First-principles data

formula; symmetry; system; method; result
C4H10N2O4; Pccn; -2% biaxial strain in the (010) plane; r²SCAN+D3(BJ)-ATM; "total energy per atom referenced to zero strain 0.615 meV per atom; mean biaxial stress (tension positive) -0.615 GPa"
zirconium orthogermanate; I4₁/a; +2.25% [100]/[001] shear strain; SevenNet-l3i5 (machine-learned potential); "total energy per atom referenced to zero strain 1.108 meV per atom; shear stress σs 1.453 GPa"